DFT results

Hg₃GeO₄ (space group P1) | r2SCAN+D3(BJ) | softest optical mode frequency at q = 0 (negative if unstable): 45.82 1/cm | one-third of the trace of the high-frequency dielectric tensor: 5.083 | polarization-averaged long-wavelength refractive index: 2.255
ZnCAs₂ (space group R3̄m) | PET-MAD-S 1.6 (machine-learned potential) | softest optical mode frequency at q = 0 (negative if unstable): 68.71 1/cm
LiCu2VSe4 (space group P-42m) | HISS+SOC | softest optical mode frequency at q = 0 (negative if unstable): 69.24 1/cm
LiCd₂AlSe₄ (space group I4̄), at 8 GPa | r2SCAN | softest optical mode frequency at q = 0 (negative if unstable): 32.73 1/cm | one-third of the trace of the high-frequency dielectric tensor: 5.539 | polarization-averaged long-wavelength refractive index: 2.353 | birefringence (ne − no): -0.043